Simulation summary

compound & symmetry & theory & bulk modulus [GPa] \\
\hline
orthorhombic La-Ni-Sn compound La$_{4}$Ni$_{3}$Sn$_{8}$ & Pmm2 & r²SCAN & 73 \\
monoclinic Ti-Nb compound TiNb & P2$_{1}$/m & r²SCAN & 126 \\
Al2Se3 & Cc & r²SCAN & 33 \\
orthorhombic Nb-Pd compound NbPd$_{2}$ & Immm & r²SCAN & 211 \\
Zr3Mn2Ga & P4/mmm & r²SCAN & 94 \\
triclinic SeS & P1 & r2SCAN+rVV10 & 18 \\
monoclinic In$_{2}$GaF$_{8}$ (indium gallium fluoride) & C2/m & r²SCAN & 106 \\
EuCu2Ge2 & I4/mmm & r²SCAN & 89 \\
orthorhombic Y$_{4}$SnTe$_{3}$ (yttrium tin telluride) & Cmmm & r2SCAN+rVV10 & 63 \\
C14H24CuN2O10S4 & P-1 & r2SCAN+rVV10 & 17 \\
trigonal Zr-Ni-In-Ga compound Zr$_{2}$Ni$_{4}$InGa & P-3m1 & r²SCAN & 156 \\
monoclinic Ba$_{2}$Ir$_{2}$Sn$_{2}$N (barium iridium tin nitride) & C2/m & r²SCAN & 57 \\
tetragonal In-Ga-Bi compound InGaBi$_{2}$ & I-42d & r2SCAN+rVV10 & 42 \\
chalcopyrite ZnSnN$_{2}$ & - & r²SCAN & 152 \\
tetragonal TlTe (thallium telluride) & I4/mcm & r2SCAN+rVV10 & 33 \\
trigonal Sc$_{4}$CBi$_{2}$N & P-3m1 & r²SCAN & 101 \\